DFT results

| compound | space group | measured | theory | remark | formation energy [eV per atom] |
|---|---|---|---|---|---|
| trigonal AlAuO2 | P3m1, #156 | - | GGA-PBE | doubtful: it relaxed to a cell whose proportions differ from the given one's by over 8% | -1.34 |
| orthorhombic PbHfSr2O6 | Pmm2, #25 | - | GGA-PBEsol | - | -2.59 |
| ZrS2 | P21/c | ZrS2 (hexagonal, P-3m1): formation enthalpy -577.4 kJ/mol, or -1.995 eV/atom (298 K) | PET-OMat-S (machine-learned potential) | doubtful: it includes the strain energy of another functional's geometry | -1.48 |
| tetragonal NbBiPb2O6 | P4/mmm, #123 | - | LAK | doubtful: it includes the strain energy of another functional's geometry | -1.68 |
| tetragonal Nb2PbCaO6 | P4mm, #99 | - | SCAN | doubtful: it includes the strain energy of another functional's geometry | -2.52 |
| tetragonal NaSi5 | P-421m, #113 | - | PET-OMat-S (machine-learned potential) | - | 0.16 |
| PtGe2 | Pnnm | - | GGA-PBE | - | -0.30 |
| shandite Pb2Ni3S2 | - | - | LDA | - | -0.41 |
| MoSbI | P-6m2 | - | LDA | doubtful: it includes the strain energy of another functional's geometry | 0.13 |
| monoclinic MoW3Ta2C6 | Cm, #8 | - | GGA-PBEsol | - | -0.23 |
| orthorhombic Al3In2P2As3 | Imm2, #44 | - | GGA-PBEsol | - | -0.35 |
| trigonal ordered Ta1.5Nb1.5C2 | P3m1, #156 | - | r²SCAN | - | -0.47 |